At the HSE06 level, neutral interstitial C in InPdTi2 in P4/mmm, No. 123 (32 atoms per supercell) shows a density of states within about 0.4 eV of the Fermi energy of 0.762 states/eV per atom.